LAK run on F_i in a-HfO2/a-SiO2 between TiN(001) electrodes (+1.7 O/nm²), 2.0 Å from the electrode's outer plane at interface 2 (with the amorphous SiO2), 8.6×10¹³ per cm² (remark: one site in one model; not checked against measurements) finished: formation energy at the Fermi energy of the electrode, using the F2 molecule as the chemical potential reference = -4.41 eV
LAK run on an O vacancy in a stack of monoclinic HfO2(010) between Mo(110) electrodes, 4.1 Å from the electrode's outer plane at interface 2, in the monoclinic HfO2, at a site bonded to 4 Hf, 9.4×10¹³ per cm² (remark: one site in one model; only metastable here; not checked against measurements) finished: formation energy at the Fermi energy of the electrode, using the O2 molecule as the chemical potential reference = 6.44 eV, scavenging energy for moving this site's O to an interstitial site inside the electrode (negative = favourable) = 5.82 eV, interface segregation energy of O from this site, nearer interface (negative if favourable) = 1.50 eV
LAK run on N on O's site in a stack of monoclinic HfO2(010) between TiN(001) electrodes with 7.5 more O per nm², 7.4 Å from the electrode's outer plane at interface 1, in the monoclinic HfO2, at a site bonded to 3 Hf, 9.4×10¹³ per cm² (remark: one site in one model; not checked against measurements) finished: formation energy with E_F at the electrode Fermi level, relative to N2 and O2 molecules = 4.45 eV